Calculated properties

We ran CCSD(T)//ωB97X-D3(BJ) on the gas-phase dissociation ScCl3(PH3) → ScCl2(PH3) + Cl (remark: not checked against measurements) and found that its bond dissociation energy at 0 K is 5.51 eV.
We ran ωB97M-V//ωB97X-D3(BJ) on the gas-phase dissociation GeMe2(tBu) → GeMe2 + tBu (remark: not checked against measurements; a structure keeps a stray imaginary mode) and found that its bond dissociation energy at 0 K is 1.65 eV.
We ran ωB97M-V//ωB97X-D3(BJ) on the gas-phase dissociation PO2(OH) → PO2 + OH (remark: not checked against measurements) and found that its bond dissociation energy at 0 K is 4.54 eV.
When the gas-phase dissociation BCl2(Me-amd) → BCl2 + Me-amd (Me-amd: N,N'-dimethylacetamidinato) is calculated with ωB97M-V//ωB97X-D3(BJ) (remark: not checked against measurements), the bond dissociation energy at 0 K is 5.41 eV.
We ran CCSD(T)//ωB97X-D3(BJ) on the gas-phase dissociation AlH(iPr) → Al(iPr) + H (remark: not checked against measurements) and found that its bond dissociation energy at 0 K is 1.97 eV.
We ran B2GP-PLYP-D3(BJ)//ωB97X-D3(BJ) on the gas-phase dissociation Hhfac → CF3C(OH)CHCO + CF3 (parent molecule: hexafluoroacetylacetone (enol)) (remark: not checked against measurements) and found that its bond dissociation energy at 0 K is 3.64 eV.
We ran B2GP-PLYP-D3(BJ)//ωB97X-D3(BJ) on the gas-phase dissociation IrCp(C2H4) → IrCp + C2H4 (remark: not checked against measurements) and found that its bond dissociation energy at 0 K is 3.12 eV.
We ran B2GP-PLYP-D3(BJ)//ωB97X-D3(BJ) on the gas-phase dissociation HfH2Cl → HfH2 + Cl (remark: not checked against measurements) and found that its bond dissociation energy at 0 K is 5.52 eV.